Within r2SCAN+rVV10, the reaction MoCp2H2 → C10H11Mo* + H* (by C-H scission; MoCp2H2 = bis(cyclopentadienyl)dihydridomolybdenum) at a full inhibitor layer of acetic acid (bound by AcOH → C2H3O* + O* + ½ H2; 3.9 per nm²), less one molecule per cell, on Mo (110), bare (1.54 nm² cell) (remark: not checked against measurements; a spectator ligand has slipped on or left its metal; no path to this product was searched; the inhibitors move aside, over an unknown barrier) is found to have an energy of the adsorbed products relative to the separated reactants of -1.35 eV.
Within HSE06 hybrid DFT, V2GeC (space group P63/mmc) (r2SCAN structure) is found to have a ρλ along the a axis at constant λ of 16.5 ×10⁻¹⁶ Ω m², a ρ₀λ product along c (constant mean free path approximation) of 13.5 ×10⁻¹⁶ Ω m² and a resistivity-mean free path product ρλ in the constant-λ approximation (from the orientationally averaged conductivity) of 15.4 ×10⁻¹⁶ Ω m².
Within r2SCAN-D4//ωB97X-D3(BJ), the gas-phase ion-pair formation e⁻ + GeH2(NMe3) → GeH2⁻ + NMe3⁺ + e⁻ (remark: not checked against measurements) is found to have a thermochemical onset at 0 K of 7.45 eV.
(cyclopentadienyl)tris(dimethylamido)hafnium adsorbed on bare TiN(100) slab (1.16 nm² cell) was studied in RPBE//r2SCAN+rVV10 (remark: not checked against measurements; crowded by its periodic images), where its molecular E$_{ads}$, negative for exothermic adsorption equals 1.68 eV.
An O atom (of a hydroxyl; neighbours Ga at 1.86 Å (which has 4 O), Zn at 2.04 Å (4 O), Zn at 2.48 Å (5 O); H at 0.985 Å; 0.99 Å from the defect) at interstitial H (charge +1; as a hydroxyl; nearest metals Zn at 2.3 Å, Ga at 2.5 Å, Zn at 2.6 Å, Ga at 2.7 Å and Zn at 3.4 Å) in amorphous InGaZnO4 (1 eV broadening, energy scale calibrated to ZnO's measured peak) was studied in r2SCAN with a full core hole (remark: not checked against measurements; a learned potential made the glass), where its O K-edge XAS peak cross-section (1st of 2 peaks) equals 1.00 Mb and its O K-edge absorption cross section at the 2nd of 2 peaks equals 1.53 Mb.
Within r2SCAN+rVV10, an unsupported monoclinic θ-Al$_{2}$O$_{3}$(100) film (C2/m, 6 cation layers) (indexed on a 11.8 × 2.9 × 5.6 Å cell, 2×1 cell, with 2 HCl taken up on each face per 33 Å² cell) (remark: not checked against measurements; some molecules are loosely bound and turn easily; sensitive to the arrangement of H; the k-mesh can miss a band edge) is found to have an electron affinity from the bulk CBM, averaged over both surfaces of 3.45 eV.
Within r2SCAN meta-GGA, polar orthorhombic (Pca21) HfO$_{2}$ with Ti on 6.25% of the cation sites ((111) film at -3% biaxial strain, one quasi-random Hf30Ti2O64 cell, single domain, axis 1 the long one and 3 along the polarization as counted from fluorite) (remark: not checked against measurements) is found to have a piezoelectric stress constant e33 of -1.80 C m⁻², a piezoelectric stress constant e31 of -1.43 C m⁻², a piezoelectric stress constant e32 of -1.74 C m⁻², a piezoelectric stress constant e15 of -0.20 C m⁻² and a piezoelectric stress constant e24 of 0.81 C m⁻².
Within r2SCAN+rVV10, antipolar orthorhombic (Pbca) ZrO2 with Gd on 18.8% of the cation sites and compensating vacancies on 4.69% of the O sites (stress-free, one quasi-random Zr26Gd6O61 cell) (remark: not checked against measurements; the antipolar phase is strongly distorted; a more distorted form of the stress-free antipolar phase is lower) is found to have a shortest edge length of the pseudo-cubic unit cell of 5.109 Å, an intermediate axis length of the pseudocubic unit cell of 5.171 Å and a largest of the three pseudocubic cell lengths of 5.272 Å.
Within ωB97X-D3(BJ), the transition state for gas-phase ligand exchange between MoO$_{2}$F$_{2}$ and Si$_{2}$H$_{6}$ to give MoH(O)$_{2}$F and SiH$_{3}$SiH$_{2}$F (singlet path) is found to have a Si-F distance (forming bond) of 1.84 Å and a Mayer's bond order for the nascent silicon-fluorine bond of 0.56.
oxygen vacancy in amorphous In–Zn–O (In:Zn = 1:1) was studied in r2SCAN meta-GGA (remark: a learned potential made the glass; not checked against measurements; the RPA puts such levels lower in energy; leaves out sites that trap nothing; some of its traps are shallow in r2SCAN, and may ionise in a larger cell), where its σ of ε(+2/0) over sites equals 0.33 eV, its spread (1σ) of the +2/0 defect transition level over sites, once any downhill hop has occurred in each charge state equals 0.28 eV and its inter-site standard deviation of the ε(+2/0) transition level, same-site charge states equals 0.26 eV.
dissociative electron capture by NbF to give Nb + F⁻ in the gas phase was studied in CCSD(T)//ωB97X-D3(BJ) (remark: not checked against measurements), where its thermochemical onset at 0 K equals 2.56 eV.
Within transition-state theory on HSE06-D3(BJ)//r2SCAN+rVV10, the reaction O-H* + Hf(OtBu)4 → O-Hf(OtBu)3* + tBuOH (Hf(OtBu)4 = tetrakis(tert-butoxo)hafnium) at a full inhibitor layer of (dimethylamino)trimethylsilane (bound by SiMe3(NMe2) + H* → SiC3H9* + C2H7N; 2.8 per nm²) on non-crystalline SiO$_{2}$ with 4.1 surface OH groups per square nanometer (1.45 nm² cell, gas at 10 Pa) (remark: not checked against measurements; from a constrained structure, not a true saddle; one patch of a glass that a learned potential made; the slab has a lower form; with estimated vibrations) is found to have a base-10 logarithm of the per-site net rate in s⁻¹ at 150 °C, assuming no competing reactions of -28.0, a base-10 logarithm of the per-site net rate in s⁻¹ at 250 °C, assuming no competing reactions of -24.2 and a base-10 logarithm of the per-site net rate in s⁻¹ at 350 °C, assuming no competing reactions of -21.6.
Within HSE06 (relaxed in HSE06), substitutional F on the O site in amorphous Ga-Zn-O (Ga:Zn = 1:1) (at an O site originally bonded to Ga at 1.80 Å, Ga at 1.83 Å, Zn at 1.95 Å) (remark: a learned potential made the glass; not checked against measurements; one site in one model) is found to have an E$_{CBM}$ - E(+/-) of -0.41 eV.
Within LAK + Landauer transport, the Σ3 (110) twist grain boundary in CsCl-type RuAl (remark: the same calculation in r2SCAN missed its lab check on pure metals' clean boundaries) is found to have a resistance-area product of 1.09 fΩ m², a mean reflection coefficient for electrons of 59.7 % and an area-normalised Landauer conductance, G/A of 0.5477 ×10¹⁵ S/m².
One NO molecule in hydrogenated amorphous silicon carbide (SiC:H) with 42% H (modelled as Si40C44H60) (at one cell's lowest site, centred 2.46 Å from the nearest atom of the undisturbed glass, closest contact O to H 2.46 Å) was studied in PBE0-D3(BJ) on r2SCAN+rVV10 geometries (remark: not checked against measurements; the glass is a bond-switching model; the search can miss sites where the gas takes an electron or reacts), where its E$_{sol}$ (vs. free gas, < 0 if bound) equals -0.22 eV.
Within rev-vdW-DF2, CNH$_{2}$* dissociation to CNH* and H* on NiSi(010) with mixed Ni/Si termination (indexed with b < a < c) (remark: this method missed its lab check) is found to have an intrinsic activation energy of the surface step, from the adsorbed reactant of 1.11 eV.
Within r2SCAN meta-GGA, the point defect Be$_\text{Hf}$ in monoclinic HfO$_{2}$ (net spin 0 μB at charge 0 and 1 μB at charge -1, in a metastable form at charge -1) (remark: it has rearranged away from the named sites; the same atoms are lower as another defect; one charge is never the lowest (negative U); one vibration describes it poorly; from an extrapolated curve; such values missed their lab check) is found to have a Huang–Rhys factor in charge state 0, starting from the geometry of charge state -1 of 26.
gaseous SOCl2 (name: thionyl chloride) was studied in binary-encounter-Bethe (BEB) theory on Hartree-Fock orbitals with an ωB97M-V threshold (remark: not checked against measurements), where its total electron-impact ionization cross section Q$_{ion}$(100 eV) equals 9.56 Å², its total electron-impact ionization cross section Q$_{ion}$(200 eV) equals 7.70 Å², its total electron-impact ionization cross section Q$_{ion}$(500 eV) equals 4.55 Å² and its total electron-impact ionization cross section Q$_{ion}$(1000 eV) equals 2.76 Å².
C$_{2}$H$_{4}$* → 2 CH$_{2}$* on Si-terminated NiSi$_{2}$(111) was studied in r2SCAN+rVV10//rev-vdW-DF2 (remark: not checked against measurements), where its surface reaction energy ΔE, each adsorbate in its own cell equals 0.96 eV.
the He–Ti pair (neutral atoms, isolated) (lowest electronic state found, relative to the separate atoms) was studied in scalar-relativistic r2SCAN (remark: not checked against measurements; r2SCAN's free Ti atom has a configuration that isn't the lowest in CCSD(T)), where its pair interaction energy at an interatomic distance of 1 Å equals 14.02 eV, its pair interaction energy at an interatomic distance of 1.1 Å equals 9.015 eV, its pair interaction energy at an interatomic distance of 1.2 Å equals 5.696 eV, its pair interaction energy at an interatomic distance of 1.3 Å equals 3.556 eV, its pair interaction energy at an interatomic distance of 1.4 Å equals 2.203 eV and its pair interaction energy at an interatomic distance of 1.5 Å equals 1.364 eV.
half-Heusler MgNiSb was studied in TASK (remark: not checked against measurements), where its resistivity–mean free path product, constant-λ approximation equals 10.6 ×10⁻¹⁶ Ω m².
SiMe3(OMe) adsorbed on bare CoSi2(111), ending in a Si-Co-Si trilayer (coverage 0.91 per nm², intact) was studied in r2SCAN+rVV10, where its shortest bond from adsorbate O to surface Si equals 1.95 Å, its largest Δd(Si-O) on adsorption equals 0.105 Å, its largest Δd(C-O) on adsorption equals 0.052 Å and its largest Δd(Si-C) on adsorption equals -0.020 Å.
Within B2GP-PLYP-D3(BJ)//ωB97X-D3(BJ), the gas-phase dissociation SiMe3(nBu) → SiMe3 + nBu (remark: not checked against measurements) is found to have a ΔE$_{diss}$(0 K) of 3.74 eV.
Within harmonic transition-state theory on optB88-vdW//rev-vdW-DF2, the elementary step *SiCl$_{2}$OH → *SiClOH + *Cl on tetragonal-phase MoSi$_{2}$(110) with mixed Mo/Si termination (remark: the same calculation in rev-vdW-DF2 missed its lab check on barriers; the saddle is mainly another motion than the bond's breaking) is found to have a decadic logarithm of the forward rate coefficient in s⁻¹ at 200 °C of 11.9, a decadic logarithm of the forward rate coefficient in s⁻¹ at 300 °C of 12.0, a decadic logarithm of the forward rate coefficient in s⁻¹ at 400 °C of 12.1 and a log10(k$_{rev}$/s⁻¹) at 300 °C, per site at unit coverages of 10.6.